When high-pressure clinoenstatite (MgSiO3) (C2/c) is calculated with mBEEF, the median of the energy distribution of optical transitions is 13.94 eV. We ran Hartree-Fock on CuTlThSe3 (Cmcm) and found that its median of the energy distribution of optical transitions is 10.97 eV. We ran PBEsol on TiZrSr2O6 (P4/mmm) (using the Ba2ZrTiO6 cell parameters) and found that its median of the energy distribution of optical transitions is 6.505 eV.